Simulation summary

Compound  Symmetry  Functional  Volume [Å³/atom]
InAl3As2P2  C2  r2SCAN  22.9